Computed values

We ran r2SCAN+rVV10 on NaPbCl₃ (Cmcm) and found that its electron density of states mass is 0.82 m_e, its effective density of conduction states at 300 K is 1.8e+19 per cm³, its distance to the next conduction band is 0.22 eV, its hole mass is 1.0 m_e, its hole density of states mass is 1.5 m_e and its effective density of valence states at 300 K is 4.6e+19 per cm³.

We ran r2SCAN on NaVTcS₃ (P1̄) and found that its electron density of states mass is 1.9 m_e, its effective density of conduction states at 300 K is 6.4e+19 per cm³, its distance to the next conduction band of its spin is 0.31 eV, its hole mass is 2.9 m_e, its hole density of states mass is 6.3 m_e and its effective density of valence states at 300 K is 3.9e+20 per cm³.

We ran r2SCAN on Gd₂MoO₃(SeO₃)₃ (P1̄) and found that its electron density of states mass is 10 m_e, its effective density of conduction states at 300 K is 8.3e+20 per cm³, its distance to the next conduction band of its spin is 0.01 eV, its hole mass is 5.4 m_e, its hole density of states mass is 5.7 m_e and its effective density of valence states at 300 K is 3.4e+20 per cm³.

When argyrodite Li₆O(PO₄)Cl is calculated with r2SCAN, the electron density of states mass is 0.58 m_e, the effective density of conduction states at 300 K is 1.1e+19 per cm³, the distance to the next conduction band is 2.34 eV, the hole density of states mass is 42 m_e, the effective density of valence states at 300 K is 6.9e+21 per cm³ and the distance to the next valence band is 0.00 eV.